Calculated properties

compound, space group, case, functional, remark, result
monoclinic HfO2, "P21/c, No. 14", "Be on the Hf site, total magnetization (μB): 0 for q = 0, 1 for q = -1, metastable minimum for q = 0", DFT-r2SCAN, it has rearranged away from the named sites; the same atoms are lower as another defect; one charge is never the lowest (negative U); one vibration describes it poorly; from an extrapolated curve; such values missed their lab check, "SHR in charge state 0, from the geometry of charge state -1 17; SHR in charge state -1, from the geometry of charge state 0 140"
CaCu5-type Cu5La, "P6/mmm, No. 191", "orientation-averaged, single crystal, diffuse surface scattering (p = 0)", PBEsol + a Boltzmann size-effect model, not checked against measurements; its bulk resistivity comes from a calculation that missed its lab check; the phonons aren't converged, resistivity of a 5 nm wide square wire at 295 K 49.6 uOhm cm; resistivity of a 10 nm wide square wire at 295 K 37.2 uOhm cm; resistivity of a 20 nm wide square wire at 295 K 31.0 uOhm cm; resistivity of a 50 nm wide square wire at 295 K 27.5 uOhm cm
the reaction IrCp(CO)2* → Ir(cyclo[CCHCHCHCH])(CO)2* + H* on Si-terminated IrSi(011) (axes b < a < c), -, -, r2SCAN+rVV10//rev-vdW-DF2, the same calculation in rev-vdW-DF2 missed its lab check, "ETS − EIS, with the adsorbed reactant as initial state 1.05 eV; saddle-point energy with respect to the gaseous reactant -1.69 eV"
solid Au(C9H18N2)(hmds) (C9H18N2 has SMILES CC(C)N1[C-]=[N+](C(C)C)CC1), -, 2 formula units per primitive cell of the C2/c molecular crystal, rev-vdW-DF2, this method missed its lab check on differences between like compounds; this functional's sublimation energies depend on the pseudopotentials, "static-lattice sublimation energy 149.1 kJ mol⁻¹; latent heat of sublimation at 298 K, estimated by subtracting 2RT from the static energy 144.2 kJ mol⁻¹; energy required to separate the crystal into isolated molecules frozen at their crystal geometry 158.4 kJ mol⁻¹; monomer relaxation energy E(optimized) − E(crystal geometry) -9.3 kJ mol⁻¹"